Simulation summary

| Compound | Space group | Case | Theory | Remark | Result |
|---|---|---|---|---|---|
| perfect crystal of bcc Mo | - | pulled normal to (321) at 0 K with the lateral lattice held and no shear, in its smallest cell, which allows no slip | RPBE | not checked against measurements | theoretical tensile strength (peak normal stress) 39.8 GPa |
| InP | F4̄3m, no. 216 | under uniaxial tension along [221], all other stress components relaxed | PBEsol | the same calculation in r2SCAN missed its lab check | ideal tensile strength (first maximum of the true stress) 11.8 GPa |
| AlN | P63mc | wurtzite structure, under a constant hydrostatic tension of 2 GPa, in tension along [2-1-10], other stresses relaxed, stress and strain counted from the hydrostatic state | r²SCAN | not checked against measurements | ideal tensile strength (first maximum of the true stress) 37.9 GPa; engineering tensile strain at peak stress 18.2 % |
| BaTiO₃ | P4mm, no. 99 | tetragonal perovskite structure, in tension along [100], other stresses relaxed | r²SCAN | this method missed its lab check; in r2SCAN the structure is unstable, or nearly so, even before it's strained; earlier instabilities weren't tested | ideal tensile strength (first maximum of the true stress) 21.5 GPa |
| Ge | Fd3̄m, no. 227 | uniaxial tension along [111] superimposed on a constant hydrostatic pressure of 8 GPa, other stress components relaxed, stress and strain relative to the hydrostatic state | RPBE | not checked against measurements | ideal tensile strength (first maximum of the true stress) 17.4 GPa; engineering tensile strain at peak stress 20 % |
| W | Im-3m | under a constant hydrostatic pressure of 4 GPa, in tension along [111], other stresses relaxed, stress and strain counted from the hydrostatic state | RPBE | not checked against measurements | ideal tensile strength (first maximum of the true stress) 40.4 GPa; engineering tensile strain at peak stress 25 % |
| Si | Fd3̄m, no. 227 | ordered Sb-for-Si substitution (1 per 16 Si sites), neutral Si₁₅Sb supercell, space group F4̄3m, uniaxial tension along [111], all other stress components relaxed | PBEsol | not checked against measurements; earlier instabilities weren't tested | ideal tensile strength (first maximum of the true stress) 16.6 GPa; engineering tensile strain at peak stress 17.5 %; ideal tensile strength change (σ_alloy − σ_host)/σ_host -17.8 % |
| fcc Cu Σ5(310)[001] symmetric tilt grain boundary with substitutional Se | - | uniaxial tensile strain along the GB normal at 0 K with fixed transverse dimensions, one selenium atom per 0.20 nm² of GB, bicrystal of 40 sites, 3.6 Å wide at its narrowest, 12 Å between GBs | RPBE | not checked against measurements; usually a few % past an instability | theoretical tensile strength (peak normal stress) 8.2 GPa |
| GaAs | F4̄3m, no. 216 | ordered Si-for-As substitution (1 per 8 As sites), neutral Ga₈As₇Si supercell, space group F4̄3m, uniaxial tension along [111], all other stress components relaxed | r²SCAN | not checked against measurements; earlier instabilities weren't tested | ideal tensile strength (first maximum of the true stress) 13.6 GPa; engineering tensile strain at peak stress 16.6 %; ideal tensile strength change (σ_alloy − σ_host)/σ_host 3.6 % |
| AlAs | F4̄3m, no. 216 | under uniaxial tension along [100], all other stress components relaxed | r²SCAN | this method missed its lab check | ideal tensile strength (first maximum of the true stress) 26.3 GPa; ideal strength normalized by Young's modulus 0.324 |
| NiSi | Pnma | MnP-type structure, axes b < a < c, in tension along [010], other stresses relaxed | r²SCAN | this method missed its lab check; not well converged with the k-mesh, so an early peak may not be real | ideal tensile strength (first maximum of the true stress) 15.8 GPa; ideal strength normalized by Young's modulus 0.166 |
| MoSi₂ | I4/mmm, no. 139 | C11b-type, stress-relaxed [001] tensile test, constant hydrostatic P = 4 GPa, stress and strain referenced to the unstretched crystal at P | r²SCAN | not checked against measurements; in r2SCAN an instability sets in before the peak | ideal tensile strength (first maximum of the true stress) 41.6 GPa; engineering tensile strain at peak stress 20 % |